Calculations on N substituting for S in K2Li2SSe (space group P4mm) (1 in 4) with r2SCAN (remark: doubtful) yield a theoretical maximum gap around the Fermi energy of 1.226 eV.
With DD-r²SCANH, we obtain for melilite-type Sr₂ZnGe₂OS₆ a theoretical maximum gap around the Fermi energy of 4.232 eV and a theoretical occupied-unoccupied gap of 4.232 eV. Measurements on it find a band gap of 3.73 eV (tetragonal).
Calculations on Ga₄SnSb₂Te (space group I4̄2m) with r²SCAN0+SOC yield a theoretical maximum gap around the Fermi energy of 1.231 eV and a theoretical occupied-unoccupied gap of 1.231 eV.
With PBEsol, we obtain for Fe substituting for Ir (site 1 of 2) in SrIr2P2 (space group P32) (1 in 18) (remark: doubtful) a theoretical maximum gap around the Fermi energy of 0.303 eV.
Calculations on Hg13Bi2Se9Te6 (space group P1) (far pair) with HSE06 yield a theoretical maximum gap around the Fermi energy of 0.651 eV and a theoretical occupied-unoccupied gap of 0.000 eV.
Calculations on Sn incorporated on the Sb sublattice in Cs₂Ba₃Cu₂Sb₂S₁₀ (space group P1̄) (1 in every 4 substituted) with r²SCAN+D3(BJ)-ATM yield a theoretical maximum gap around the Fermi energy of 1.510 eV and a theoretical occupied-unoccupied gap of 0.025 eV.
With PBEsol, we obtain for BaAg₂Te₂ (space group Pnma) a theoretical maximum gap around the Fermi energy of 0.671 eV and a theoretical occupied-unoccupied gap of 0.671 eV.
Calculations on AuCoO2 (space group P63/mmc) with r²SCAN+rVV10 yield a theoretical maximum gap around the Fermi energy of 0.611 eV and a theoretical occupied-unoccupied gap of 0.611 eV.
Calculations on a neutral Na interstitial in RbNaIrF6 (space group P312) (27-atom cell) with PBE0 yield a theoretical maximum gap around the Fermi energy of 3.236 eV, a theoretical occupied-unoccupied gap of 0.338 eV, a cell spin magnetic moment of 2 Bohr magnetons and a maximum local spin moment of 0.423 Bohr magnetons.
With HISS, we obtain for Mg substituting for Hg in HgTe (space group P3221) (1 in 12) a theoretical maximum gap around the Fermi energy of 1.487 eV and a theoretical occupied-unoccupied gap of 1.487 eV. Experimentally, undoped HgTe (zincblende, F-43m) has a band gap of 0.0 eV (298 K, zero-gap, direct).
Calculations on HfZr₂SSe₅ (space group P3m1) with SCAN0 yield a theoretical maximum gap around the Fermi energy of 1.987 eV and a theoretical occupied-unoccupied gap of 1.987 eV.
Calculations on Be incorporated on the Ga sublattice in InGaO₃ II (1 in every 6 substituted) with PBEsol (remark: doubtful) yield a theoretical maximum gap around the Fermi energy of 1.366 eV. As measured, undoped InGaO3 (β-Ga2O3 type, C2/m) has a band gap of 3.3 eV (approximate).
Calculations on NaAlSe₂ (space group C2/c) with HSE06 yield a theoretical maximum gap around the Fermi energy of 3.613 eV and a theoretical occupied-unoccupied gap of 3.613 eV.
Calculations on ordered MoS₀.₂₅Se₁.₂₅Te₀.₅ (space group P1) with HSE06 yield a theoretical maximum gap around the Fermi energy of 1.105 eV and a theoretical occupied-unoccupied gap of 1.105 eV.
With r²SCAN+rVV10, we obtain for Ga₃Se₂S (space group P3m1) a theoretical maximum gap around the Fermi energy of 1.433 eV and a theoretical occupied-unoccupied gap of 1.433 eV.
With r2SCAN, we obtain for Bi incorporated on the Sn sublattice in SnTi₃O₇ (space group P2₁/m) (1 in every 4 substituted) (remark: doubtful: the moment doesn't fit the electron count, so bands are partly filled on this k-mesh) a theoretical maximum gap around the Fermi energy of 1.639 eV and a theoretical occupied-unoccupied gap of 0.000 eV.